Computed values

Mg2SeTe [R3m] was studied in r2SCAN+rVV10, where its volume equals 30 A^3/atom.
Y2Fe2CSi2 [C2/m] (at 4.5 GPa) was studied in DFT (LDA), where its volume equals 14 A^3/atom.
Within DFT-r2SCAN, LaSnC [P4/nmm] is found to have a volume of 24 A^3/atom.
Within DFT-r2SCAN, Rb2YScS4 [P-3m1] is found to have a volume of 26 A^3/atom.
Within WC, NiGe2 [I4/mcm] is found to have a volume of 14 A^3/atom.
Within r2SCAN+D3(BJ)-ATM, Ga4N3As [P3m1] is found to have a volume of 14 A^3/atom.
HfFeGa5 [P4/mmm] (-1.2% [100] uniaxial strain) was studied in PET-OMAD-S (machine-learned potential), where its volume equals 15 A^3/atom.
Within PET-MAD-S 1.6 (machine-learned potential), AgHg2InSe4 [I-42m] is found to have a volume of 29 A^3/atom.